beta-KrF2 (P42/mnm); r2SCAN+rVV10; lowest optical phonon at the zone centre (negative if imaginary): 32.29 cm⁻¹
Ti4IrAu (P4/mmm); MACE-MPA-0 (machine-learned potential); lowest optical phonon at the zone centre (negative if imaginary): 73.21 cm⁻¹
RbMg4P2As (P4/mmm), [100] axis strained by +3.6%, remaining dimensions unchanged; PET-OMat-S+D3(BJ) (machine-learned potential); lowest optical phonon at the zone centre (negative if imaginary): 39.45 cm⁻¹
rutile tin dioxide, shear strain of +3.6% between the [001] and [110] directions; rigid-ion Morse (force field); lowest optical phonon at the zone centre (negative if imaginary): 170.1 cm⁻¹
Ti2S (P63/mmc); PBEsol; lowest optical phonon at the zone centre (negative if imaginary): 111.3 cm⁻¹
CrMoSi3C5 (R3m); PET-OMat-S (machine-learned potential); lowest optical phonon at the zone centre (negative if imaginary): 80.35 cm⁻¹
AgNaCdSiS4 (I-4), on the lattice of AgCuCdSiS4; PBEsol; lowest optical phonon at the zone centre (negative if imaginary): -35.32 cm⁻¹; mean electronic relative permittivity: 5.831; long-wavelength refractive index (mean over directions): 2.415; birefringence (extraordinary less ordinary index): -0.086
Cu2SnSiS4 (I-42m), lattice parameters set to Cu2CoSiS4 values; SevenNet-l3i5 (machine-learned potential); lowest optical phonon at the zone centre (negative if imaginary): -77.29 cm⁻¹
stannite BeCu2SnSe4; PBEsol; lowest optical phonon at the zone centre (negative if imaginary): 62.45 cm⁻¹; lattice thermal conductivity along the c axis at 300 K: 6.711 W/(m K)
SnZrCl6 (R-3); r2SCAN; lowest optical phonon at the zone centre (negative if imaginary): 39.47 cm⁻¹
CaSn2Sb (P4/mmm); LDA; lowest optical phonon at the zone centre (negative if imaginary): 62.69 cm⁻¹
Ge7Sn9 (P3m1); PBEsol (remark: metallic, and in good metals electrons carry most of the heat; the lattice part leaves out scattering by electrons, so may be too high); lowest optical phonon at the zone centre (negative if imaginary): 21.44 cm⁻¹; lattice thermal conductivity along the c axis at 300 K: 8.334 W/(m K)
atokite (Pd3Sn), biaxial ε_∥ = +1.5%, (111) plane; SG4; lowest optical phonon at the zone centre (negative if imaginary): 108.4 cm⁻¹
Al4N3Sb (Pm); PET-OMat-S (machine-learned potential); lowest optical phonon at the zone centre (negative if imaginary): 86.39 cm⁻¹
Na2SnO3 (C2/c); r2SCAN; lowest optical phonon at the zone centre (negative if imaginary): 112.9 cm⁻¹; mean electronic relative permittivity: 2.893; long-wavelength refractive index (mean over directions): 1.701
RbLi2ScAs2 (P-3m1); LDA; lowest optical phonon at the zone centre (negative if imaginary): 68.72 cm⁻¹
EuIn2O4I (P4/mmm); HSE06; lowest optical phonon at the zone centre (negative if imaginary): -63.39 cm⁻¹
Ta2WTi (Fm-3m); LDA; lowest optical phonon at the zone centre (negative if imaginary): 127.3 cm⁻¹
BaCaBeSb2 (Cmc2_1), biaxial ε_∥ = -1.6%, (100) plane; r2SCAN; lowest optical phonon at the zone centre (negative if imaginary): 55.14 cm⁻¹
YSeO3F (P2_1/m), +0.75% strain applied along the [100] axis; PBEsol; lowest optical phonon at the zone centre (negative if imaginary): 49.34 cm⁻¹; mean electronic relative permittivity: 3.031; long-wavelength refractive index (mean over directions): 1.741
SiSnGe2O8 (Imm2); PBEsol; lowest optical phonon at the zone centre (negative if imaginary): 126.9 cm⁻¹; mean electronic relative permittivity: 4.306; mean lattice thermal conductivity at 300 K: 17.87 W/(m K); mean lattice thermal conductivity at 300 K with a single isotope of each element: 18.44 W/(m K); long-wavelength refractive index (mean over directions): 2.075
In4GaN5 (R-3m); PET-MAD-S 1.6 (machine-learned potential); lowest optical phonon at the zone centre (negative if imaginary): 73.95 cm⁻¹
In2GaPAs2 (Imm2); PET-OMAD-S (machine-learned potential); lowest optical phonon at the zone centre (negative if imaginary): 50.38 cm⁻¹; mean lattice thermal conductivity at 300 K: 16.18 W/(m K); mean lattice thermal conductivity at 300 K with a single isotope of each element: 16.23 W/(m K)
ZrIrPtAu (Pmmm); PET-OMat-S (machine-learned potential); lowest optical phonon at the zone centre (negative if imaginary): 100.0 cm⁻¹
Cu2CaSiSe4 (I-42m); HSE06; lowest optical phonon at the zone centre (negative if imaginary): 42.80 cm⁻¹
Tl2Ga2S3Se (Cm); r2SCAN+rVV10; lowest optical phonon at the zone centre (negative if imaginary): 34.52 cm⁻¹
RbBC (P6_3/mmc); PET-OMAD-S (machine-learned potential); lowest optical phonon at the zone centre (negative if imaginary): 78.27 cm⁻¹
hexagonal diamond silicon, shear strain of +4.5% between the [1-100] and [0001] directions; LDA; lowest optical phonon at the zone centre (negative if imaginary): 93.53 cm⁻¹
Sr2AuSb (P4/mmm); AM05; lowest optical phonon at the zone centre (negative if imaginary): 40.16 cm⁻¹
RbCdSbBr3Cl3 (P1); r2SCAN; lowest optical phonon at the zone centre (negative if imaginary): 25.26 cm⁻¹; mean electronic relative permittivity: 3.237; long-wavelength refractive index (mean over directions): 1.799
SrN6 (Fddd), under 5 GPa; PET-MAD-S 1.6 (machine-learned potential); lowest optical phonon at the zone centre (negative if imaginary): -30.20 cm⁻¹
LiHgBr3 (C2/m), biaxial ε_∥ = -1%, (001) plane; HSE06+D3(BJ); lowest optical phonon at the zone centre (negative if imaginary): 15.64 cm⁻¹